Simulation summary

At the PBE0 level, Ge1 Se4 Sn3 (space group Cmc2₁) (remark: doubtful: it includes the strain energy of another functional's geometry) shows an E_mix (ref. SnSe and GeSe, both Pnma) of 2.097 meV atom⁻¹.